First-principles data

MACE-MPA-0 (machine-learned potential) run on layered lithium niobite, +1% (0001) biaxial strain, out-of-plane dimension fixed (remark: without LO-TO splitting) finished: highest Γ-point phonon frequency = 523 1/cm
PBEsol run on InGaAsSb (Pmm2, #25) (remark: without LO-TO splitting) finished: highest Γ-point phonon frequency = 223 1/cm
MACE-MPA-0 (machine-learned potential) run on Ba3SrTaNbSe9 (P3m1) (remark: without LO-TO splitting) finished: highest Γ-point phonon frequency = 252 1/cm
PBEsol run on BaPbO2 (R-3m, #166) (remark: without LO-TO splitting) finished: highest Γ-point phonon frequency = 496 1/cm
MACE-MPA-0+D3(BJ) (machine-learned potential) run on ZnAl2HfO6 (P-3m1, #164) (remark: without LO-TO splitting) finished: highest Γ-point phonon frequency = 832 1/cm
Stillinger-Weber (force field) run on MoSSe, isolated sheet, biaxially strained in plane by -1% (remark: without LO-TO splitting) finished: highest Γ-point phonon frequency = 490 1/cm
PET-OMAD-S (machine-learned potential) run on ordered TiGa0.25Al0.75 (Cmmm, #65) (remark: without LO-TO splitting) finished: highest Γ-point phonon frequency = 329 1/cm
PET-OMAD-S (machine-learned potential) run on Cs2HfI6 (Fm-3m), +1% biaxial strain in the (110) plane (remark: without LO-TO splitting) finished: highest Γ-point phonon frequency = 150 1/cm
PBE run on Cu2FI (Pmc21, #26) (remark: without LO-TO splitting) finished: highest Γ-point phonon frequency = 369 1/cm
rigid-ion Morse (force field) run on Ruddlesden-Popper barium orthostannate (I4/mmm, #139), +3% (001) biaxial strain, out-of-plane dimension fixed (remark: without LO-TO splitting) finished: highest Γ-point phonon frequency = 585 1/cm
r2SCAN+D3(BJ) run on ScSbSe2Te (R3m, #160) (remark: without LO-TO splitting) finished: highest Γ-point phonon frequency = 259 1/cm
r²SCAN run on Al3AsBi2 (P3m1, #156) (remark: without LO-TO splitting) finished: highest Γ-point phonon frequency = 348 1/cm